Calculated properties

PbSnAsBi in No. 160 by AM05 -> volume 34.4 Å³/atom
In2BP2As in No. 156 by PBEsol+D3(BJ) -> volume 20.7 Å³/atom